At the ωB97M-V//ωB97X-D3(BJ) level, gaseous TiH(iPr)3 (name: hydridotriisopropyltitanium) shows a Ti 3d contribution to the orbital occupied by the extra electron at the optimized anion geometry of 94 % and a root-mean-square radius of the excess electron's orbital at the optimized anion geometry of 1.1 angstrom.